| Crystal | Space group | Case | Method | Result | lab value |
|---|---|---|---|---|---|
| WMoN2 | P3m1 | +2.25% uniaxial strain along [0001], other dimensions held | MACE-MPA-0 (machine-learned potential) | strain energy Es 6.016 meV/atom; σ_uniaxial (tensile > 0) 6.987 GPa | - |
| CdZn2S3 | P3m1 | - | PBE0 | computed Eg (direct) 3.123 eV | - |
| Ag5MnAsO6 | P-31c | - | PBE+U | enthalpy of formation -0.98 eV atom⁻¹ | - |
| In2O3 | R-3c | at 15 GPa | r2SCAN meta-GGA | computed Eg (direct) 2.300 eV | In2O3 (cubic, Ia-3) at ambient pressure: band gap 2.8 eV |